We ran r²SCAN on sulfur atom in place of scandium at the Σ5 [001](210) symmetric tilt grain boundary in L12 Al₃Sc (on the most open Sc site of the GB, 1 solute/1.12 nm²) (remark: not checked against measurements; the solute relaxes over 1 Å off that site) and found that its segregation energy from a substitutional site in bulk Al3Sc (negative if bound) is -1.17 eV.

When Si-for-Sc substitution at the CSL interface of Al₃Sc(111) and Ti-terminated TiN(111) (solute on an Sc site 1.3 Å from the interface, one per 0.87 nm², 1:4 cell match, 0° rotation, TiN strain -3.4% and -3.4%) is calculated with r²SCAN (remark: not checked against measurements; an idealized interface, with no sites tried inside the TiN), the segregation energy from a substitutional site in bulk Al3Sc (negative if bound) is -1.90 eV.